Calculated properties

Zn at the Σ = 5 (310)[001] symmetric tilt grain boundary in bcc W, solute concentration per unit boundary area: 1.26 nm⁻² | GGA-PBEsol (remark: the same calculation in r2SCAN missed its lab check) | minimum segregation energy over all sites, relative to the most stable bulk W site (negative if bound): -0.55 eV